{"formula": "Pb2SeTe", "sg": "P4mm", "case": "+1% uniaxial strain along [001], other dimensions held", "xc": "MACE-MPA-0 (machine-learned potential)", "energy relative to the unstrained cell [meV/atom]": 0.612, "uniaxial stress, positive in tension [GPa]": 0.573}
{"formula": "LiLaGeP2", "sg": "Pmmm", "xc": "DFT-PBE", "calculated band gap [eV]": 0.00}